Computed values

compound & symmetry & system & functional & EA [eV] & experiment \\
\hline
Bi3In5S12 & C2/m & (100) surface, ending in S over S and In, from the bulk band edges & HSE06 hybrid DFT & 4.7 & - \\
monoclinic BaSn(AsO$_4$)$_2$ & C2/m, monoclinic & (001) surface plane, terminated by half a layer of Ba over O, from the bulk band edges & HSE06 hybrid DFT & 0.8 & - \\
NiPSe3 & C2/m & (001) surface, ending in 3 Se over P, from the bulk band edges & HSE06 hybrid DFT & 3.8 & - \\
ThRhSb & F-43m & (111) surface, ending in Th over Rh, from the bulk band edges & HSE06 hybrid DFT & 1.9 & - \\
monoclinic Ca$_3$La$_2$Si$_4$ & P2$_1$/c, monoclinic & (010) surface plane, terminated by CaLa over Si, from the bulk band edges & r2SCAN meta-GGA & 2.2 & - \\
tetragonal In$_3$GaSb$_4$ & I$\bar{4}$2m, tetragonal & (101) surface plane, terminated by half a layer of In over Sb, from the bulk band edges & HSE06 hybrid DFT & 4.2 & - \\
K2Ca(SO4)2·H2O & P21/m & (011) surface, ending in H (out of H2O) over O, OH (out of H2O) and O, from the bulk band edges & r2SCAN meta-GGA & 0.1 & - \\
monoclinic CuMg$_4$O$_5$ & C2/m, monoclinic & (60$\bar{1}$) surface plane, terminated by CuMg$_4$O$_5$ over CuMg$_4$O$_5$, from the bulk band edges & HSE06 hybrid DFT & 1.7 & - \\
orthorhombic GeTe (germanium telluride) & Pnma, orthorhombic & (100) surface plane, terminated by Ge over Te, from the bulk band edges & r²SCAN+rVV10 & 4.1 & GeTe (R3m): electron affinity = 4.2 eV (2e+20 carriers per cm³, from Al-Al2O3-GeTe junction, tunnelling) \\
monoclinic InF$_2$ & C2/c, monoclinic & (11$\bar{1}$) surface plane, terminated by half a layer of In over F, from the bulk band edges & HSE06 hybrid DFT & 3.9 & - \\
tetragonal AgPb$_4$O$_4$Cl & P4/n, tetragonal & (101) surface plane, terminated by Pb over Pb, from the bulk band edges & HSE06 hybrid DFT & 2.2 & - \\
trigonal ScAlTeO$_6$ & P$\bar{3}$1c, trigonal & (10$\bar{1}$2) surface plane, terminated by 2 O over 2 O and AlTe, from the bulk band edges & HSE06 hybrid DFT & 3.6 & - \\
orthorhombic LaSi$_3$N$_5$ & P2$_1$2$_1$2$_1$, orthorhombic & (010) surface plane, terminated by N over Si, from the bulk band edges & r2SCAN meta-GGA & 1.7 & - \\
rhombohedral Sc$_2$(SO$_4$)$_3$ (scandium sulfate) & R$\bar{3}$c, rhombohedral & (0001) surface plane, terminated by Sc over 3 O, from the bulk band edges & HSE06 hybrid DFT & 2.2 & - \\
monoclinic Ca$_4$Ru$_2$O$_9$ & P2$_1$/c, monoclinic & (100) surface plane, terminated by half a layer of Ca over O and CaO, from the bulk band edges & HSE06 hybrid DFT & 1.3 & - \\
monoclinic SrSi(AsO$_4$)$_2$ & C2/m, monoclinic & (001) surface plane, terminated by half a layer of Sr over O, from the bulk band edges & HSE06 hybrid DFT & 0.1 & - \\
CuInSeS & I212121 & (110) surface, ending in Se over CuIn, from the bulk band edges & r2SCAN meta-GGA & 4.9 & - \\
monoclinic Sr$_3$MoO$_6$ & P2$_1$/c, monoclinic & (10$\bar{1}$) surface plane, terminated by O over O, O and Sr, from the bulk band edges & r2SCAN meta-GGA & 3.2 & - \\
hexagonal BaSn$_3$O$_4$ & P$\bar{6}$2c, hexagonal & (10$\bar{1}$0) surface plane, terminated by Sn over BaO, from the bulk band edges & r2SCAN meta-GGA & 2.4 & - \\
monoclinic Ca$_5$AgO$_6$ & C2/m, monoclinic & (131) surface plane, terminated by Ca$_5$AgO$_6$ over Ca$_5$AgO$_6$, from the bulk band edges & HSE06 hybrid DFT & 2.9 & - \\
trigonal BaSrAg$_2$P$_2$ & P$\bar{3}$m1, trigonal & (10$\bar{1}$1) surface plane, terminated by half a layer of Sr over Ag, from the bulk band edges & HSE06 hybrid DFT & 1.6 & - \\
trigonal CaZn$_2$F$_6$ & P$\bar{3}$1m, trigonal & (11$\bar{2}$0) surface plane, terminated by 2 F over F, from the bulk band edges & HSE06 hybrid DFT & 2.8 & - \\
monoclinic Ag$_2$In$_2$SeS$_3$ & C2, monoclinic & (20$\bar{1}$) surface plane, terminated by S over In, from the bulk band edges & r²SCAN+rVV10 & 5.2 & - \\
6H-ZnS & P63mc & (21-30) surface, ending in ZnS over ZnS, from the bulk band edges & HSE06 hybrid DFT & 3.5 & ZnS (cubic, F-43m): electron affinity = 3.9 eV (298 K) \\